Simulation summary

Within CHGNet 0.3.0 (machine-learned potential), Hf3ZrO8 in P-42m (+1.6% biaxial strain in the (001) plane) is found to have a strain energy per atom of 8.770 meV atom⁻¹ and an average in-plane stress (tensile positive) of 7.653 GPa. nevskite (BiSe) (biaxially strained by -0.8% in the (0001) plane) was studied in LDA, where its strain energy per atom equals 0.983 meV atom⁻¹ and its average in-plane stress (tensile positive) equals -0.673 GPa. Within PBE, Sc3AlN4 in C2/m (+6.75% shear strain between [100] and [010]) is found to have a strain energy per atom of 19.56 meV atom⁻¹ and a shear stress of 8.680 GPa. Within PET-OMat-S+D3(BJ) (machine-learned potential), 2H-WSe2 in P63/mmc (+2.4% biaxial strain in the (0001) plane) is found to have a strain energy per atom of 15.23 meV atom⁻¹ and an average in-plane stress (tensile positive) of 4.942 GPa.